Computed values

With SCAN+rVV10, we obtain for TaVC (Cm) a calculated band-gap energy of 0.00 eV.
With DFT (PBEsol), we obtain for Hg4SSe2Te (R3m) a lowest zone-centre optic mode frequency (negative when imaginary) of 16.44 1/cm.
Calculations on Ni7Ag (Fm-3m) with DFT (r2SCAN) yield a lowest zone-centre optic mode frequency (negative when imaginary) of 108.5 1/cm.
With hybrid DFT (HSE06), we obtain for FrPtF6 (R-3m) ((0001)-plane biaxial strain: +2%) (remark: doubtful: the cell isn't fully relaxed) a density of electronic states g(E) within roughly 0.2 eV on either side of the Fermi level of 0.664 states/eV per atom, an E_strained − E_unstrained of 0.188 meV per atom and a mean biaxial stress (tension positive) of 0.359 GPa.
With vdW-DF2, we obtain for chalcopyrite ZnSnAs2 (I-42d) (-1.6% uniaxial strain along [001]) (remark: doubtful: differences from other cells or methods may come from unequal k-meshes, smearings or other settings; without LO-TO splitting) a highest Γ-point phonon frequency of 200 1/cm.
Calculations on HfPt2Au (I4/mmm) with DFT (r2SCAN) yield a heat of formation of -0.92 eV atom⁻¹.
Calculations on RePt8 (I4/mmm) with DFT (r2SCAN) yield a V/N of 15.2 Å³/atom.
Calculations on TiPtO4 (I41md) with SevenNet-l3i5 (machine-learned potential) yield an elastic stiffness constant C44 of 82.24 GPa, a Voigt-Reuss-Hill Poisson ratio ν_VRH of 0.355, an aggregate compressional wave velocity V_P of 6.483 km/s, a polycrystalline shear wave velocity of 3.076 km/s and a Debye temperature derived from elastic moduli of 461.3 K.
With BEEF-vdW, we obtain for MnRh2Ga (Fm-3m) (uniaxial [001] strain of +0.75%) a magnetic moment of 1.05 μB/atom.
Calculations on Sc2ZnAl3 (R-3m) with HISS (remark: without LO-TO splitting) yield a highest Γ-point phonon frequency of 445 1/cm.
With MACE-MPA-0 (machine-learned potential), we obtain for anti-ThCr2Si2-type Gd2BiO2 a V/N of 21.2 Å³/atom.
Calculations on Re2CoZn (P4mm) (lattice parameters set to Mn2CoZn values) with DFT (PBEsol) yield a lowest zone-centre optic mode frequency (negative when imaginary) of 184.7 1/cm.
Calculations on ordered Ba0.75Sr0.25HfO3 (Amm2) ((001)-plane biaxial strain: +1.2%) with hybrid DFT (HSE06) yield a calculated min. direct gap of 5.265 eV.
With DFT (LDA), we obtain for Ti3Nb3Ir2 (R32) (remark: doubtful: it includes the strain energy of another functional's geometry) a heat of formation of -0.55 eV atom⁻¹.
Calculations on MgZn2S2Se (P3m1) ((0001)-plane biaxial strain: -0.5%) with DFT (PBEsol) yield a V/N of 21.2 Å³/atom.
With r²SCAN+rVV10, we obtain for LaMnAsO6 (P312) (lattice parameters set to LaMnSbO6 values) a magnetic moment of 0.33 μB/atom.